Calculated properties

| Formula | System | Theory | Remark | Co-adsorption energy of both molecules before reaction (negative if bound) [eV] | Reaction energy (from the separated reactants to the separated products) [eV] | Reaction energy (from the separated reactants to the separated products, at the best site found) [eV] | Reaction energy (from the separated reactants to the adsorbed products, before desorption) [eV] | Desorption energy of both gaseous products [eV] |
|---|---|---|---|---|---|---|---|---|
| hydroxylated α-cristobalite SiO$_2$(101) with 4.9 single silanols per nm² | reaction O-V(NMe2)3* + H2O + H2O → O-V(NMe2)2(OH)* + HNMe2 + H2O (co-reactant's ligand exchange; following O-H* + V(NMe2)4 → O-V(NMe2)3* + HNMe2; the grafted V is bonded to one O of the surface), 1.63 nm² cell | r2SCAN+rVV10 | not checked against measurements; the reference surface isn't in its lowest form; the reference surface relaxed to a lower form | -0.61 | -0.10 | -0.38 | -1.25 | 1.15 |